* BaAgScSe$_3$ (No. 11), for T = 300 K: r2SCAN+rVV10 a-axis lattice thermal conductivity of a single 100 nm grain 0.72 W/(m·K), lattice thermal conductivity κ$_L$ of an individual 100 nm crystallite along the b axis 1.4 W/(m·K), lattice thermal conductivity along the c axis within a single 100 nm grain 0.80 W/(m·K)
* K$_6$CdTe$_4$ (No. 186): r2SCAN+rVV10 and r2SCAN second-order elastic constant C$_{11}$ 33.1 GPa, second-order elastic constant C$_{12}$ 15.5 GPa, second-order elastic constant C$_{13}$ 12.7 GPa, second-order elastic constant C$_{33}$ 13.5 GPa, second-order elastic constant C$_{44}$ 8.4 GPa
* Ca$_2$Fe$_7$O$_{11}$ (No. 12): r2SCAN+U nearest-neighbour Fe–O distance 1.92 Å, nearest-neighbour Ca–O distance 2.29 Å
* Ni$_2$WSe$_4$ (No. 121), for T = 600 K: r2SCAN+rVV10 median v$_g$ of heat-carrying phonons along the direction of lowest κ 1.0 km/s, median τ$_{ph}$ (heat carriers, lowest-κ direction) 16 ps
* SrAs$_2$O$_4$ (No. 5): r2SCAN and r2SCAN+rVV10 electronic contribution to the dielectric constant 3.17, ionic dielectric constant 3.84, index of refraction 1.78, linear birefringence 0.140, reflectance R (hν < E$_g$) 0.079, electronic dipole polarizability 12.3 Å³ per formula unit
* ZrGe (Pnma): DFT (r2SCAN) F$_{vib}$ including zero-point energy at 50 K 33 meV/atom, F$_{vib}$ including zero-point energy at 100 K 30 meV/atom, F$_{vib}$ including zero-point energy at 200 K 14 meV/atom, F$_{vib}$ including zero-point energy at 298 K -14 meV/atom, F$_{vib}$ including zero-point energy at 600 K -140 meV/atom, F$_{vib}$ including zero-point energy at 1000 K -366 meV/atom
* Li$_4$Sr$_3$Si$_2$N$_6$ (No. 12): DFT (r2SCAN) (remark: without LO-TO splitting) highest optical phonon frequency at Γ 850 1/cm
* Ca$_2$PtAlO$_6$ (No. 14), for T = 300 K: DFT (r2SCAN) frequency at 50% cumulative lattice thermal conductivity for 100 nm grains 92 1/cm, frequency at 90% cumulative lattice thermal conductivity for 100 nm grains 218 1/cm
* Nb$_7$B$_4$C$_4$ (No. 71): DFT (r2SCAN) ω$_p$ 3.8 eV, rms Fermi velocity 0.57 ×10⁶ m/s, density of states at the Fermi level for both spins 0.19 per eV per atom, electron-phonon coupling strength 0.40, transport electron-phonon coupling constant 0.54, phonon energy at which the cumulative transport electron-phonon coupling reaches half its total 24 meV
* DyAsO4 (I41/amd): DFT (r2SCAN) one-dimensional rms displacement of Dy atoms at 298 K 0.064 Å, one-dimensional rms displacement of As atoms at 298 K 0.062 Å, one-dimensional rms displacement of O atoms at 298 K 0.090 Å
* MoS$_2$ (No. 194), electrons in the conduction band: HSE06 + spin-orbit coupling peak relaxation-time-normalized power factor at room temperature 16 ×10¹⁰ W/(m K² s), peak relaxation-time-normalized power factor at 600 K 44 ×10¹⁰ W/(m K² s), peak relaxation-time-normalized power factor at 900 K 72 ×10¹⁰ W/(m K² s)
* ZrSnO$_3$ (No. 148), for T = 600 K: r2SCAN+rVV10 median mean free path of heat-carrying phonons 50 nm, median v$_g$ of heat-carrying phonons 3.1 km/s, τ$_{median}$ of heat-conducting phonons 18 ps
* Zr$_3$SnO$_8$ (No. 215), for T = 600 K: DFT (r2SCAN) median mean free path of heat-carrying phonons 1.5 nm, median v$_g$ of heat-carrying phonons 3.0 km/s, τ$_{median}$ of heat-conducting phonons 0.60 ps
* MgGaAlO$_4$ (No. 91): DFT (r2SCAN) (remark: signs depend on the cell's orientation) bare electronic contribution to r$_{41}$ 0.00 pm/V
* SbAsTe$_3$ (No. 12), for T = 300 K: r2SCAN+rVV10 median v$_g$ of heat-carrying phonons along the direction of lowest κ 1.0 km/s, median τ$_{ph}$ (heat carriers, lowest-κ direction) 19 ps
* Ba$_2$MoO$_3$F$_4$ (No. 9): DFT (r2SCAN) rms displacement of O along the a axis at 298 K 0.115 Å, root-mean-square displacement of oxygen atoms along b at 298 K 0.109 Å, r.m.s. amplitude of thermal vibration of O along the c-axis at T = 298 K 0.111 Å, rms displacement of F along the a axis at 298 K 0.127 Å, root-mean-square displacement of fluorine atoms along b at 298 K 0.116 Å, r.m.s. amplitude of thermal vibration of F along the c-axis at T = 298 K 0.124 Å